DFT results

[r²SCAN+rVV10] Ba8NiCu2 (C2/m): Ba 5d projected DOS at the Fermi level (states/eV per Ba atom) = 0.76, Ni 3d projected DOS at the Fermi level (states/eV per Ni atom) = 0.15, Cu 3d projected DOS at the Fermi level (states/eV per Cu atom) = 0.038
[r2SCAN] BaCaAg₂In₂ (P3̄m1): Ba 5d projected DOS at the Fermi level (states/eV per Ba atom) = 0.84, Ca 3d projected DOS at the Fermi level (states/eV per Ca atom) = 0.67, Ag 4d projected DOS at the Fermi level (states/eV per Ag atom) = 0.076, In 5s projected DOS at the Fermi level (states/eV per In atom) = 0.030, In 5p projected DOS at the Fermi level (states/eV per In atom) = 1.49
[r2SCAN] NbCoSi (P4/nmm): Nb 4d projected DOS at the Fermi level (states/eV per Nb atom) = 0.67, Co 3d projected DOS at the Fermi level (states/eV per Co atom) = 0.44, Si 3p projected DOS at the Fermi level (states/eV per Si atom) = 0.061
[r2SCAN] MgHf₂Zr₃ (P4/mmm): Hf 5d projected DOS at the Fermi level (states/eV per Hf atom) = 0.69, Zr 4d projected DOS at the Fermi level (states/eV per Zr atom) = 1.13